DFT results

4H-carborundum (P6₃mc), substitutional erbium impurity at the silicon site, 4H polytype, quasicubic silicon site, -1 charge state, defect density 1 × 10²⁰ cm⁻³, without phonon-electron scattering, orientational average / HSE06 (partly with r2SCAN force constants) + T-matrix and Boltzmann transport (remark: the same calculation in r2SCAN missed its lab check on dopants that give free carriers; the defect's scattering is probably a little low; from a small supercell, whose images affect the defect strongly) / lattice contribution to the thermal conductivity at 200 K 178 W/(m K) / lattice contribution to the thermal conductivity at 400 K 112 W/(m K) / lattice contribution to the thermal conductivity at 600 K 84.6 W/(m K)
β-Ga2O3 (C2/m), S on O's site, threefold (two octahedral Ga neighbors) O site, neutral, 1e20 defects/cm³, averaged over directions / HSE06 (partly with r2SCAN force constants) + T-matrix and Boltzmann transport (remark: the same calculation in r2SCAN missed its lab check) / lattice contribution to the thermal conductivity at 200 K 24.5 W/(m K) / lattice contribution to the thermal conductivity at 400 K 11.1 W/(m K) / lattice contribution to the thermal conductivity at 600 K 7.30 W/(m K)
bixbyite diindium trioxide (Ia3̄), substitutional silver impurity at the indium site, In position of site symmetry C2, charge state 0, defect density 1E20/cm³ / PBEsol (partly with r2SCAN force constants) + T-matrix and Boltzmann transport (remark: the same calculation in r2SCAN missed its lab check; the change in the bonds probably reaches beyond the atoms calculated) / lattice contribution to the thermal conductivity at 200 K 20.3 W/(m K) / lattice contribution to the thermal conductivity at 400 K 8.87 W/(m K) / lattice contribution to the thermal conductivity at 600 K 5.94 W/(m K)
ZnInGaO4 (R3m), B on Ga's site, ordered model, neutral, 1e20 defects/cm³, averaged over directions / PBEsol (partly with r2SCAN force constants) + T-matrix and Boltzmann transport (remark: the same calculation in r2SCAN missed its lab check; the real, disordered material conducts heat much less well) / lattice contribution to the thermal conductivity at 200 K 31.1 W/(m K) / lattice contribution to the thermal conductivity at 400 K 14.1 W/(m K) / lattice contribution to the thermal conductivity at 600 K 9.13 W/(m K)
α-aluminum(III) oxide (R3̄c), substitutional copper impurity at the aluminum site, defect charge -2, Cu in a relaxed off-site position, scattering by free carriers excluded, 1e20 defects per cm³, mean over crystal directions / HSE06 (partly with r2SCAN force constants) + T-matrix and Boltzmann transport (remark: the same calculation in r2SCAN missed its lab check on dopants that give free carriers; the defect's scattering is probably a little low; may not be converged in the phonon mesh) / lattice contribution to the thermal conductivity at 200 K 43.4 W/(m K) / lattice contribution to the thermal conductivity at 400 K 20.4 W/(m K) / lattice contribution to the thermal conductivity at 600 K 14.1 W/(m K)
zinc blende gallium monoarsenide (F4̄3m), interstitial nickel atom, neutral point defects, number density 1·10²⁰ cm⁻³ / r2SCAN + T-matrix and Boltzmann transport (remark: this method missed its lab check) / lattice contribution to the thermal conductivity at 200 K 34.8 W/(m K) / lattice contribution to the thermal conductivity at 400 K 19.5 W/(m K) / lattice contribution to the thermal conductivity at 600 K 13.6 W/(m K)
zinc blende aluminium arsenide, interstitial hydrogen atom, defect charge +1, concentration 1e20 cm⁻³, carrier-phonon scattering not included / HSE06 (partly with r2SCAN force constants) + T-matrix and Boltzmann transport (remark: the same calculation in r2SCAN missed its lab check on dopants that give free carriers; the defect's scattering is probably a little low; rough, as an atom is too loosely held to be harmonic) / lattice contribution to the thermal conductivity at 200 K 44.3 W/(m K) / lattice contribution to the thermal conductivity at 400 K 27.6 W/(m K) / lattice contribution to the thermal conductivity at 600 K 20.3 W/(m K)
C (carbon) (Fd3̄m), substitutional silicon, neutral point defects, number density 1·10²⁰ cm⁻³ / HSE06 (partly with r2SCAN force constants) + T-matrix and Boltzmann transport (remark: the same calculation in r2SCAN missed its lab check) / lattice contribution to the thermal conductivity at 200 K 2220 W/(m K) / lattice contribution to the thermal conductivity at 400 K 750 W/(m K) / lattice contribution to the thermal conductivity at 600 K 566 W/(m K)
MgO (Fm-3m), F on O's site, charge +1, no free-carrier scattering, 1e20 defects/cm³ / PBEsol (partly with r2SCAN force constants) + T-matrix and Boltzmann transport (remark: the same calculation in r2SCAN missed its lab check on dopants that give free carriers; the defect's scattering is probably a little low) / lattice contribution to the thermal conductivity at 200 K 76.8 W/(m K) / lattice contribution to the thermal conductivity at 400 K 36.1 W/(m K) / lattice contribution to the thermal conductivity at 600 K 22.9 W/(m K)
wurtzite aluminium nitride (P6₃mc), substitutional molybdenum impurity at the aluminum site, direction-averaged, q = +3, n_def = 1e20 cm⁻³, carrier-phonon scattering not included / PBEsol (partly with r2SCAN force constants) + T-matrix and Boltzmann transport (remark: the same calculation in r2SCAN missed its lab check on dopants that give free carriers; the defect's scattering is probably a little low; from a small supercell, whose images affect the defect strongly) / lattice contribution to the thermal conductivity at 200 K 152 W/(m K) / lattice contribution to the thermal conductivity at 400 K 87.5 W/(m K) / lattice contribution to the thermal conductivity at 600 K 65.0 W/(m K)
BN (boron nitride) (F4̄3m), substitutional arsenic impurity at the boron site, defect charge +2, concentration 1e20 cm⁻³, carrier-phonon scattering not included / HSE06 (partly with r2SCAN force constants) + T-matrix and Boltzmann transport (remark: the same calculation in r2SCAN missed its lab check on dopants that give free carriers; the defect's scattering is probably a little low; from a small supercell, whose images affect the defect strongly) / lattice contribution to the thermal conductivity at 200 K 545 W/(m K) / lattice contribution to the thermal conductivity at 400 K 323 W/(m K) / lattice contribution to the thermal conductivity at 600 K 276 W/(m K)
wurtzite zinc monoxide, substitutional indium impurity at the zinc site, direction-averaged, q = +1, n_def = 1e20 cm⁻³, carrier-phonon scattering not included / r2SCAN + T-matrix and Boltzmann transport (remark: this method missed its lab check on dopants that give free carriers; the defect's scattering is probably a little low) / lattice contribution to the thermal conductivity at 200 K 55.6 W/(m K) / lattice contribution to the thermal conductivity at 400 K 26.9 W/(m K) / lattice contribution to the thermal conductivity at 600 K 17.2 W/(m K)